{"formula": "Hg2Sb2O7 (mercury pyroantimonate)", "sg": "#227", "xc": "DFT (PBEsol)", "computed VBM–CBM gap [eV]": 0.00}